DFT results

r2SCAN meta-GGA gives B5C38N5 in Cm, no. 8 a bulk modulus of 142 GPa.

r2SCAN meta-GGA gives Fe4CoPd6Pt7 in Pmm2, no. 25 a bulk modulus of 216 GPa.

r2SCAN meta-GGA predicts that Na4WO5 in C2/m, no. 12 has a bulk modulus of 70 GPa.

r2SCAN+U predicts that Cu2O(SO4) in Fddd has a bulk modulus of 118 GPa.

r2SCAN meta-GGA gives Ra2Ge in Fm-3m a bulk modulus of 20 GPa.

r2SCAN+U+rVV10 predicts that Pb2TiO6 in P42/mnm has a bulk modulus of 178 GPa.

r2SCAN+rVV10 gives In3Sn2As3 in R3m a bulk modulus of 54 GPa.

r2SCAN+U predicts that Y2Cu3O6 in P6/mmm, no. 191 has a bulk modulus of 74 GPa.

r2SCAN+rVV10 gives NaCdInSb2 in P2/m, no. 10 a bulk modulus of 30 GPa.

r2SCAN meta-GGA gives NaTi3N4 in R-3m, no. 166 a bulk modulus of 188 GPa.

r2SCAN meta-GGA predicts that Ti8Fe16AlSi7 in Fm-3m, no. 225 has a bulk modulus of 246 GPa.

r2SCAN meta-GGA predicts that Ag2Se in I4/m has a bulk modulus of 18 GPa.

r2SCAN+rVV10 gives LiZnIn3Bi4 in R3m a bulk modulus of 39 GPa.

r2SCAN meta-GGA gives Li5Fe3Co2RuAs6 in Pmm2, no. 25 a bulk modulus of 49 GPa.

r2SCAN meta-GGA gives Zr3Nb4N8 in Cm, no. 8 a bulk modulus of 265 GPa.

r2SCAN+U predicts that Na3Cu3O4 in P-1, no. 2 has a bulk modulus of 66 GPa.